First-principles data

Within PET-OMat-S (machine-learned potential), ZrHfCu2 [Pmma] is found to have an E_form of -0.14 eV per atom. Within DFT-LDA, Ba1 O6 Sr1 Ti2 [#38] ((001) biaxial strain, ε = +3%) is found to have a total energy per atom referenced to zero strain of 24.54 meV/atom and a mean in-plane stress (negative in compression) of 10.46 GPa.